| Crystal | Case | Method | Remark | Result |
|---|---|---|---|---|
| twofold-coordinated N with a dangling bond (bonded to two Si) near Si3N4/GaN interfaces on polar GaN faces | 5.3 Å into amorphous Si3N4 from interface 1 (Ga face, (0001), of GaN) | HSE06 | one site in one model; this method missed its lab check | transition level above valence band of GaN (+1/0) 1.82 eV; transition level above valence band of GaN (0/-1) 1.93 eV |
| dangling bond on a Ga atom bonded to three N, with Br added, near the interface of SiO2 on the polar orientations of GaN | 0.7 Å deep in GaN, interface 1, Ga-face (0001) GaN/SiO2 | HSE06 | one site in one model; a lower structure may be missing; the passivant also bonds to other atoms; the passivant doesn't stay bonded at the defect; the defect moves or rebonds away from this site; this method missed its lab check | transition level above valence band of GaN (+2/0) 0.60 eV |
| Ga vacancy with 2 extra H atoms near the Al2SiO5/GaN(0001) interface | 3.5 Å deep in GaN, interface 1, Ga-face (0001) GaN/Al2SiO5 | r2SCAN | one site in one model; a metastable level in HSE06; includes a wider rearrangement of the stack; an unsure charge correction; a broken-symmetry spin state; the same calculation in HSE06 missed its lab check | transition level above valence band of GaN (+2/+1) 0.74 eV |
| N on O's site near the interface of Al2O3 on GaN(0001) | 4.7 Å into the amorphous Al2O3 from interface 1, the Ga face, (0001), of GaN against Al2O3, at a site bonded to 3 Al | r2SCAN | one site in one model; one charge is only metastable; the glass itself may hold the carrier; the same calculation in HSE06 missed its lab check | transition level above valence band of GaN (+1/0) -0.53 eV |